PBEsol on r2SCAN+rVV10 geometries run on Sr-site-substituted SrTiO3 in the perovskite structure (4 Ca per 8 f.u.), +2% biaxially strained (111) film modeled by one SQS, P1 space group, pseudocubic axes ordered a ≤ b ≤ c (remark: not checked against measurements) finished: a-axis Born effective charge averaged over the Ti atoms = 6.68 e, average Born effective charge of Ti along the b axis = 6.41 e, average Born effective charge of Ti along the c axis = 5.63 e, a-axis Born effective charge averaged over the O atoms = -3.07 e, average Born effective charge of O along the b axis = -2.99 e, average Born effective charge of O along the c axis = -2.73 e
PBEsol on r2SCAN+rVV10 geometries run on anatase TiO2/ZrO2 (100) superlattice, 3:1 layering, zero stress, P21/m symmetry, ideal-anatase axes (remark: not checked against measurements) finished: a-axis Born effective charge averaged over the Ti atoms = 6.29 e, average Born effective charge of Ti along the b axis = 6.30 e, average Born effective charge of Ti along the c axis = 5.50 e, a-axis Born effective charge averaged over the Zr atoms = 6.02 e, average Born effective charge of Zr along the b axis = 5.50 e, average Born effective charge of Zr along the c axis = 5.45 e